DFT results

When a substitutional Ag impurity at the Au site (Ag_{Au}) (site 3 of 4) in Au₄Ga₃Sb₃ (P3m1) (1/12 substitution) is calculated with AM05, the DOS near E_F (about ±0.4 eV) is 0.370 states/eV per atom.

We ran MACE-MPA-0 (machine-learned potential) on a neutral Hf vacancy defect (Vac_{Hf}) (site 3 of 3) in Hf₆NbC₇ (R-3m) (42-atom simulation cell, with respect to the elemental phases) and found that its E_form is 7.93 eV.

When Ru2InSn (P4/mmm) is calculated with LDA, the DOS near E_F (about ±0.4 eV) is 0.636 states/eV per atom.

When a (010) slab of PdGa₃Sn (P2₁/m) (7.8 Å thick film) is calculated with HSE06, the computed electronic band gap is 0.00 eV.

We ran r²SCAN on Ti₄AuZn (P4/mmm) and found that its lattice parameter a is 3.029 Å and its lattice parameter c is 10.79 Å.

We ran PBEsol on a (10-10) slab of FeAl₆Si₂ (P-62m) (11.5 Å thick film) and found that its electron work function is 3.91 eV.

We ran v2-sregTM on a (100) slab of Mg₄LaIr₂ (P4₂/mnm) (8.4 Å thick film) and found that its electron work function is 3.74 eV.

When a (10-10) slab of Pd₂AgZn₆ (P-62m) (19.2 Å thick film) is calculated with HSE06, the electron work function is 4.56 eV.